Computed values

a HfSSe/HfS2 van der Waals bilayer midway between AbC AcB and AbC BaC stacking, upper HfSSe layer with S facing HfS2, Se facing vacuum and Hf in between (atomic planes listed from the bottom, A/B/C for anions, layers strained to share one in-plane unit cell) was studied in rev-vdW-DF2 (remark: not checked against measurements), where its ΔV (top vacuum − bottom vacuum) equals -0.4 mV.

Within HSE06-D3(BJ) on r2SCAN+rVV10 geometries, a bilayer of H-WSeTe (Se-W-Te from the bottom) in AbA BcB stacking (stacking order: bottom → top, anions: uppercase) (remark: not checked against measurements) is found to have a ΔV (top vacuum − bottom vacuum) of 1398.9 mV.

a bilayer of GaSe-type Ga2SeTe (Se-Ga-Ga-Te from the bottom) on ZrSe2 in AbC AccA stacking (atomic planes listed from the bottom, A/B/C for anions, layers strained to share one in-plane unit cell) was studied in HSE06-D3(BJ) on r2SCAN+rVV10 geometries (remark: not checked against measurements), where its ΔV (top vacuum − bottom vacuum) equals 342.3 mV.

Within optB86b-vdW, a bilayer of boron phosphide on MoSSe (Se-Mo-S from the bottom) in AbA Ba stacking (atomic planes listed from the bottom, A/B/C for anions, layers strained to share one in-plane unit cell) (remark: not checked against measurements) is found to have a ΔV (top vacuum − bottom vacuum) of -611.2 mV, an ω_shear (rigid layers) of 12.3 1/cm and an interlayer breathing mode of rigid layers of 54.1 1/cm.

a PtSSe (S-Pt-Se from the bottom) on PtS2 bilayer in AbC BcA stacking (atomic planes listed from the bottom, A/B/C for anions, layers strained to share one in-plane unit cell) was studied in rev-vdW-DF2 (remark: not checked against measurements), where its ΔV (top vacuum − bottom vacuum) equals 697.5 mV, its ω_shear (rigid layers) equals 12.9 1/cm and its interlayer breathing mode of rigid layers equals 29.8 1/cm.

AcBbA BcCaB-stacked bilayer Al2Se3 (α-In2Se3 structure) with the tetrahedral sides facing each other (stacking order: bottom → top, anions: uppercase) was studied in rev-vdW-DF2 (remark: not checked against measurements), where its ΔV (top vacuum − bottom vacuum) equals 3.7 mV, its ω_shear (rigid layers) equals 13.2 1/cm, its interlayer breathing mode of rigid layers equals 26.0 1/cm and its electrostatic potential offset Δφ of the upper layer relative to the lower (averaged over atomic positions) equals 0.9 mV.

Within HSE06-D3(BJ) on r2SCAN+rVV10 geometries, the AbC AcB-stacked antiparallel heterobilayer of CdI2-type ZnCl2 (top) and PtS2 (bottom) (atomic planes listed from the bottom, A/B/C for anions, layers strained to share one in-plane unit cell) (remark: not checked against measurements) is found to have a ΔV (top vacuum − bottom vacuum) of 148.8 mV.

double-layer MoSSe with AbA BcB stacking order and Se-terminated outer surfaces (planes Se, Mo, S, S, Mo, Se) (P_⊥ = 2 GPa, sites bottom → top, anions uppercase) was studied in rev-vdW-DF2 (remark: not checked against measurements), where its ΔV (top vacuum − bottom vacuum) equals -105.2 mV, its ω_shear (rigid layers) equals 26.3 1/cm, its interlayer breathing mode of rigid layers equals 45.0 1/cm, its valence band splitting at the K point (top two bands) equals 110 meV and its electrostatic potential offset Δφ of the upper layer relative to the lower (averaged over atomic positions) equals -102.7 mV.